| crystal | space group | method | formation enthalpy [eV/atom] |
|---|---|---|---|
| BaHf(PO4)2 | C2/m | DFT-HSE06 | -3.00 |
| HgAu2O4 | I41/a | DFT-r2SCAN | -0.29 |
| CsCa(CO3)F | P-62m | DFT-r2SCAN | -2.62 |
| Y3AgSe5 | Cm | HSEsol | -1.80 |
| Hf6P2N | C2/m | DFT-r2SCAN | -1.18 |
| HfCuSn | P63mc | DFT-PBE | -0.26 |
| BeCN2 | I-43m | DFT-PBE | -0.45 |
| NdMnGe3 | Cm | DFT-r2SCAN | -0.38 |